First-principles data

Q: What does GGA-PBE give for MgGeSn2N4 in C2, No. 5?
A: The lattice constant a is 9.403 Å, the lattice constant b is 5.473 Å, the lattice constant c is 10.22 Å, the density is 5.347 g/cm³, the mean distance to the nearest neighbour is 2.044 Å and the β of the conventional cell is 112.8 °.